Q: What does SevenNet-0 (machine-learned potential) give for InB3N4 [P-43m]?
A: The lowest ω_opt(Γ) (< 0 if imaginary) is 125.9 cm-1.

Task: estimate the PBEsol result for PbIrF6 [R-3].
Answer: lowest ω_opt(Γ) (< 0 if imaginary) 84.71 cm-1

Task: estimate the optB88-vdW result for InAsSSe3 [P1].
Answer: lowest ω_opt(Γ) (< 0 if imaginary) 41.69 cm-1

Task: estimate the HSE06 result for ZrNb2Si2C5 [P3m1].
Answer: lowest ω_opt(Γ) (< 0 if imaginary) 39.79 cm-1

Q: What does rVV10 give for HfSn2S5Se [P3m1] (at the lattice parameters of HfTi2S5Se)?
A: The lowest ω_opt(Γ) (< 0 if imaginary) is 25.35 cm-1.

Task: estimate the PBEsol result for GaAlNSb [P3m1].
Answer: lowest ω_opt(Γ) (< 0 if imaginary) -26.29 cm-1

Task: estimate the GFN1-xTB (tight binding) result for eta-Ti3N2.
Answer: lowest ω_opt(Γ) (< 0 if imaginary) 144.6 cm-1

Q: What does PBEsol give for ordered W0.5Mo0.5Ge2 [C2/m]?
A: The lowest ω_opt(Γ) (< 0 if imaginary) is 118.8 cm-1.

Task: estimate the EAM (force field) result for Pt8NiPd [P4/m] (-0.8% (001) biaxial strain).
Answer: lowest ω_opt(Γ) (< 0 if imaginary) 82.10 cm-1

Q: What does HSE06 give for BaPdSiGe2 [I4mm] ((100) in-plane biaxial strain of +3%, no out-of-plane cell relaxation)?
A: The lowest ω_opt(Γ) (< 0 if imaginary) is 91.72 cm-1.

Task: estimate the r2SCAN+D3(BJ) result for Sr2CN2F2 [P-3m1].
Answer: lowest ω_opt(Γ) (< 0 if imaginary) 69.43 cm-1, direction-averaged optical dielectric constant 2.555, direction-averaged n(0) 1.598 and optical anisotropy Δn (n_e − n_o) 0.181

Task: estimate the PBEsol result for Al2NP [P3m1] (-1% (0001) biaxial strain).
Answer: lowest ω_opt(Γ) (< 0 if imaginary) 72.32 cm-1

Q: What does SevenNet-0 (machine-learned potential) give for AlGa3N3P [Cm]?
A: The lowest ω_opt(Γ) (< 0 if imaginary) is 89.76 cm-1.

Q: What does PBEsol give for LaCu2BiO2S2 [P4mm]?
A: The lowest ω_opt(Γ) (< 0 if imaginary) is 56.55 cm-1.

Q: What does PET-OMat-S (machine-learned potential) give for TaPtGe [P21/m] (on the lattice of VPtGe)?
A: The lowest ω_opt(Γ) (< 0 if imaginary) is 94.19 cm-1.

Q: What does PBEsol give for Cd2Ge2AsP2Sb [C2] (at the lattice parameters of Cd2Sn2AsP2Sb)?
A: The lowest ω_opt(Γ) (< 0 if imaginary) is 53.33 cm-1.

Task: estimate the PBEsol result for Li2TlAsO4 [I-42m].
Answer: lowest ω_opt(Γ) (< 0 if imaginary) 74.87 cm-1, direction-averaged optical dielectric constant 4.152, direction-averaged n(0) 2.038 and optical anisotropy Δn (n_e − n_o) -0.018

Q: What does r2SCAN+D3(BJ) give for RbLiTeI6 [P312]?
A: The lowest ω_opt(Γ) (< 0 if imaginary) is 19.44 cm-1, the direction-averaged optical dielectric constant is 4.531, the direction-averaged n(0) is 2.128 and the optical anisotropy Δn (n_e − n_o) is -0.270.

Task: estimate the PET-OMat-S+D3(BJ) (machine-learned potential) result for GaSbSe4 [P-42c].
Answer: lowest ω_opt(Γ) (< 0 if imaginary) 38.06 cm-1

Q: What does MACE-MPA-0 (machine-learned potential) give for In3GaAl2N6 [P3m1]?
A: The lowest ω_opt(Γ) (< 0 if imaginary) is 52.84 cm-1.

Task: estimate the MACE-MPA-0 (machine-learned potential) result for BaMg2Zn [R3m].
Answer: lowest ω_opt(Γ) (< 0 if imaginary) 73.17 cm-1

Task: estimate the PBEsol result for Cr8Al3B [P422] (at the lattice parameters of W8Al3B).
Answer: lowest ω_opt(Γ) (< 0 if imaginary) 87.03 cm-1

Task: estimate the HSE06 result for YAl [Cmcm] (remark: doubtful: it relaxed to a cell whose proportions differ from the given one's by over 8%).
Answer: lowest ω_opt(Γ) (< 0 if imaginary) 125.5 cm-1

Q: What does r²SCAN give for In5AlSb6 [Pmm2]?
A: The lowest ω_opt(Γ) (< 0 if imaginary) is 34.07 cm-1, the lattice thermal conductivity at room temperature, averaged over x, y and z is 10.68 W/m-K and the Tr(κ_L)/3 at room temperature with zero isotopic mass variance is 10.73 W/m-K.

Task: estimate the PET-OMat-S (machine-learned potential) result for antiperovskite Sc3InN [Pm-3m] (-3.6% uniaxial strain along [110], other dimensions held).
Answer: lowest ω_opt(Γ) (< 0 if imaginary) 147.4 cm-1

Task: estimate the r²SCAN result for ordered MgSe0.5Te0.5 [I-42d] (-0.75% (100) biaxial strain).
Answer: lowest ω_opt(Γ) (< 0 if imaginary) 67.46 cm-1, lattice thermal conductivity at room temperature, averaged over x, y and z 10.83 W/m-K, lattice thermal conductivity perpendicular to the c axis at room temperature 10.95 W/m-K, lattice contribution to the c-axis thermal conductivity at room temperature 10.60 W/m-K and Tr(κ_L)/3 at room temperature with zero isotopic mass variance 11.37 W/m-K

Task: estimate the PBEsol result for NaNbTe2 [P-6m2].
Answer: lowest ω_opt(Γ) (< 0 if imaginary) 95.68 cm-1

Task: estimate the r²SCAN result for Al3PSb2 [I-4m2].
Answer: lowest ω_opt(Γ) (< 0 if imaginary) 67.28 cm-1, lattice thermal conductivity at room temperature, averaged over x, y and z 32.90 W/m-K, lattice thermal conductivity perpendicular to the c axis at room temperature 36.65 W/m-K and Tr(κ_L)/3 at room temperature with zero isotopic mass variance 33.73 W/m-K

Q: What does PBEsol give for Mg4SnSSe4 [R3m]?
A: The lowest ω_opt(Γ) (< 0 if imaginary) is 52.59 cm-1.

Task: estimate the HISS result for ordered Al0.25In0.75N [P-43m] (at the lattice parameters of ScIn3N4).
Answer: lowest ω_opt(Γ) (< 0 if imaginary) 134.3 cm-1

Q: What does HSE06 give for anhydrous copper nitroprusside (FeCuC5N6O) ((001) in-plane biaxial strain of +2.4%, no out-of-plane cell relaxation)?
A: The lowest ω_opt(Γ) (< 0 if imaginary) is 47.38 cm-1.

In the lab, unstrained MgSiO3 (enstatite, Pbca) shows a thermal conductivity of 4.34 W/(m K) (293 K).
Q: What does r²SCAN give for MgSiO3 post-perovskite [Cmcm] (+2% uniaxial strain along [010])?
A: The lowest ω_opt(Γ) (< 0 if imaginary) is 188.0 cm-1, the lattice thermal conductivity at room temperature, averaged over x, y and z is 14.39 W/m-K and the Tr(κ_L)/3 at room temperature with zero isotopic mass variance is 14.58 W/m-K.